Computed values

Calculations on a surface W atom (bonded to H and 10 W, and to Si of the adsorbate; level with the adsorbate-free surface's top heavy atom) beside reacted SiHCl3 (split into Cl2HSi (on W) and Cl (on W)) on adsorbate-free W (110) facet (0.88 nm⁻² coverage) with r²SCAN+rVV10 (remark: other products may be lower) yield a bonded W–H distance of 1.83 Å, a smallest bonded W–W distance of 2.70 Å, a largest bonded W–W distance of 3.23 Å and a W(surface)-Si(adsorbate) bond distance of 2.48 Å.